Simulation summary

formula; system; theory; remark; result
amorphous HfO2 with 6.7×10¹⁴ OH/cm²; reaction CoCp(CO)2 → Co(CO)2* + C5H5* (CoCp(CO)2 = dicarbonyl(cyclopentadienyl)cobalt), 1.19 nm² supercell; ωB97M-V//r2SCAN+rVV10; "r2SCAN+rVV10 missed its lab check on barriers; a lower path may exist; one patch of a glass that a learned potential made; the saddle may be that of another motion"; "reaction barrier from the adsorbed state 2.25 eV; ΔE_TS (vs. separated reactants) 1.24 eV"
bare TiN(100) slab; reaction Mn(EtCp)2 → Mn(EtCp)* + EtCp* (Mn(EtCp)2 = bis(ethylcyclopentadienyl)manganese), 1.16 nm² supercell; r2SCAN+rVV10; "this method missed its lab check on barriers; a higher saddle may lie on the way; a lower path may exist; a structure isn't fully relaxed; crowded by its periodic images; the adsorbed molecule has a nearly broken bond"; reaction barrier from the adsorbed state 0.03 eV